{"compound": "InGaZnO4 (IGZO)", "space_group": "P2/m, monoclinic", "system": "Al_Zn–V_Zn center, Ga and Zn ordered in rows, charge 0, spin 1/2, about C1 symmetry, nucleus: Ga with 5 O at 1.87 to 2.17 Å, 1.9 Å from the atom with the most spin", "method": "HSE06", "remark": "this charge is never the stable one; the isotropic part lacks core polarization", "isotropic ⁶⁹Ga hyperfine coupling a [MHz]": -99.1, "axial ⁶⁹Ga hyperfine coupling b (A∥ = a + 2b) [MHz]": -1.25}
{"compound": "SiO2/Si0.75Ge0.25(001) strained to Si", "system": "O atom (bonded to 2 Si at 1.61 Å with an angle of 149°; 3.2 Å from the defect's centre; 0.8 Å into the amorphous SiO2 from the interface) at a Si dangling bond (backed by two Si and one Ge, a model of the Pb1 centre) (charge 0; spin moment 1 μB; 1.0 Å into the Si0.75Ge0.25 from the interface) in a stack", "method": "HSE06 ΔSCF", "remark": "atoms' shifts narrowly missed their lab check; one small model of the interface; the alloy is an ordered stand-in; the mean of any spin-split line", "core-level O 1s binding-energy shift (relative to the mean line inside the amorphous SiO2 without the defect) [eV]": -0.69}